## PbZn3TeSe2S (Pm)
GGA-PBEsol results
mean electronic relative permittivity: 8.770
long-wavelength refractive index (mean over directions): 2.961

## K2CaSn2S4 (C2/m)
r²SCAN results
bulk modulus: 19 GPa

## ordered Sn0.5Ge0.25Si0.25 (Pmm2), P = 0.5 GPa
GGA-PBEsol results
volume: 27.4 Å³ per atom

## Zr2InMg (P4/mmm), on the lattice of Zr2InAl
r²SCAN results
resistivity from phonons at 300 K (in the basal plane): 24.61 μΩ cm
resistivity from phonons at 300 K (along c): 72.18 μΩ cm
electron-phonon coupling constant λ: 0.500
electrons' mean free path at 300 K: 4.849 nm

## Na2BiInTe4 (P2/m)
r²SCAN results
density: 5.758 g/cm³
mean distance to the nearest neighbour: 3.098 Å
lattice constant a: 7.611 Å
lattice constant b: 4.392 Å
lattice constant c: 8.001 Å
β of the conventional cell: 108.4 °

## CaAu2In2 (I4/mmm)
GGA-PBEsol results
lowest optical phonon at the zone centre (negative if imaginary): 43.02 cm⁻¹

## Hg6SSeTe4 (P3m1)
GGA-PBEsol results
remark: without LO-TO splitting
highest zone-center phonon: 240 cm⁻¹

## MgLaCu2Al (I-4m2)
PET-OMat-S (machine-learned potential) results
lowest optical phonon at the zone centre (negative if imaginary): 98.70 cm⁻¹

## RuRhGa2 (Fm-3m)
vdW-DF-C09 results
density of states within about 0.2 eV of the Fermi level: 0.294 states/eV per atom

## ordered Ta3Mo0.5W1.5 (Amm2)
GGA-PBEsol results
density of states within about 0.2 eV of the Fermi level: 0.825 states/eV per atom

## Sr2MnPbTe4 (P2/m)
optPBE-vdW results
formation energy: -0.96 eV per atom

## BeAg2GeTe4 (I-42m)
r²SCAN results
formation energy: -0.14 eV per atom

## red lead (Pb3O4) (Pbam), +4.5% [010] uniaxial strain, lateral dimensions fixed
r²SCANh results
calculated smallest direct gap: 2.466 eV

## Al4NPAs2 (P-42m), -1% biaxial strain in the (001) plane
HSE06 results
strain normal to the (001) plane: 0.951 %

## CsMg4PAs2 (P4/mmm), (100) in-plane biaxial strain of +2%, no out-of-plane cell relaxation
vdW-DF3-opt1 results
remark: without LO-TO splitting
highest zone-center phonon: 313 cm⁻¹

## SnSiO4 (Pnc2)
HSE06 results
calculated smallest direct gap: 4.613 eV
shear modulus (Hill average): 69.95 GPa
Young's modulus (Hill average): 186.0 GPa
Poisson's ratio (Hill average): 0.330
longitudinal speed of sound in a polycrystal: 6.774 km/s
transverse speed of sound in a polycrystal: 3.414 km/s